amorphous InGaO_x (In/Ga = 3/1), H on metal at interstitial H (charge -1) by DFT-r2SCAN (remark: such values missed their lab check, which had only other elements; a learned potential made the glass; some sites may ionize in a larger cell; some sites aren't minima in HSE06; some sites include a lasting rearrangement of the glass; most sites probably have a lower form) -> size of the quadrupole coupling C_Q of ²H (mean over 34 sites) 0.060 MHz, size of the quadrupole coupling C_Q of ²H (lowest of 34 sites) 0.022 MHz, size of the quadrupole coupling C_Q of ²H (highest of 34 sites) 0.110 MHz, scatter (1σ) of the size of the quadrupole coupling C_Q of ²H (over 34 sites) 0.019 MHz, size of the quadrupole coupling C_Q of ²H (mean over the 21 sites where it's bonded to 2 In) 0.059 MHz, size of the quadrupole coupling C_Q of ²H (mean over the 7 sites where it's bonded to 1 In and 1 Ga) 0.069 MHz
non-crystalline In–Ga–Zn oxide with [In]:[Ga]:[Zn] = 1:3:6, H on metal at an O vacancy holding one H (charge -1; with two electrons trapped on metals) by LAK on r²SCAN geometries (remark: such values missed their lab check, which had only other elements; a learned potential made the glass; some sites may ionize in a larger cell; some sites aren't minima in HSE06; some sites include a lasting rearrangement of the glass; most sites are probably less stable than at charge +1) -> size of the quadrupole coupling C_Q of ²H (mean over 31 sites) 0.066 MHz, size of the quadrupole coupling C_Q of ²H (lowest of 31 sites) 0.029 MHz, size of the quadrupole coupling C_Q of ²H (highest of 31 sites) 0.099 MHz, scatter (1σ) of the size of the quadrupole coupling C_Q of ²H (over 31 sites) 0.015 MHz, size of the quadrupole coupling C_Q of ²H (mean over the 7 sites where it's bonded to 1 Ga and 1 Zn) 0.075 MHz, size of the quadrupole coupling C_Q of ²H (mean over the 3 sites where it's bonded to 1 Ga and 2 Zn) 0.049 MHz
non-crystalline In–Ga–Zn oxide with [In]:[Ga]:[Zn] = 3:1:1, H on metal at interstitial H (charge -1) by HSE06 on r²SCAN geometries (remark: such values missed their lab check, which had only other elements; a learned potential made the glass; some sites aren't minima in HSE06; some sites include a lasting rearrangement of the glass; most sites probably have a lower form) -> size of the quadrupole coupling C_Q of ²H (mean over 32 sites) 0.055 MHz, size of the quadrupole coupling C_Q of ²H (lowest of 32 sites) 0.028 MHz, size of the quadrupole coupling C_Q of ²H (highest of 32 sites) 0.106 MHz, scatter (1σ) of the size of the quadrupole coupling C_Q of ²H (over 32 sites) 0.017 MHz, size of the quadrupole coupling C_Q of ²H (mean over the 14 sites where it's bonded to 2 In) 0.046 MHz, size of the quadrupole coupling C_Q of ²H (mean over the 4 sites where it's bonded to 1 In and 1 Ga) 0.072 MHz
amorphous InGaO_x (In/Ga = 1/5), H on metal at interstitial H (charge -1) by HSE06 on r²SCAN geometries (remark: such values missed their lab check, which had only other elements; a learned potential made the glass; some sites include a lasting rearrangement of the glass; most sites probably have a lower form) -> size of the quadrupole coupling C_Q of ²H (mean over the 9 sites where it's bonded to 1 In and 1 Ga) 0.068 MHz
amorphous In-Ga oxide (In:Ga = 2:1), H on metal at an O vacancy holding one H (charge +1) by LAK on r²SCAN geometries (remark: such values missed their lab check, which had only other elements; a learned potential made the glass; some sites aren't minima in HSE06; some sites include a lasting rearrangement of the glass) -> size of the quadrupole coupling C_Q of ²H (mean over 24 sites) 0.055 MHz, size of the quadrupole coupling C_Q of ²H (lowest of 24 sites) 0.030 MHz, size of the quadrupole coupling C_Q of ²H (highest of 24 sites) 0.083 MHz, scatter (1σ) of the size of the quadrupole coupling C_Q of ²H (over 24 sites) 0.017 MHz, size of the quadrupole coupling C_Q of ²H (mean over the 5 sites where it's bonded to 2 In) 0.052 MHz, size of the quadrupole coupling C_Q of ²H (mean over the 4 sites where it's bonded to 2 In and 1 Ga) 0.049 MHz